{"formula": "amorphous InGaZnO4 (a-InGaZnO4)", "case": "Ga atom (bonded to 4 O; 3.74 Å from the defect) at interstitial H (charge -1; as H on metal; nearest metals Zn at 1.7 Å, Zn at 1.7 Å, In at 2.6 Å, Ga at 3.3 Å and Zn at 3.3 Å)", "xc": "HSE06 on r2SCAN geometries", "remark": "such values missed their lab check; a learned potential made the glass; usually not the lowest form at this charge", "quadrupole coupling C_Q of ⁷¹Ga [MHz]": 8.8}
{"formula": "a-InGaZnO (In:Ga:Zn = 1:3:2)", "case": "Ga atom (bonded to 4 O at 1.84 to 1.90 Å), defect-free, quenched sample 1", "xc": "DFT (r2SCAN)", "remark": "such values missed their lab check; a learned potential made the glass", "quadrupole coupling C_Q of ⁷¹Ga [MHz]": 11.7, "field-gradient asymmetry η": 0.54}
{"formula": "amorphous Ga2O3", "case": "Ga atom (bonded to 4 O at 1.79 to 1.88 Å), defect-free, quenched sample 1", "xc": "r2SCAN with semicore states", "remark": "such values missed their lab check; a learned potential made the glass", "quadrupole coupling C_Q of ⁷¹Ga [MHz]": -14.9}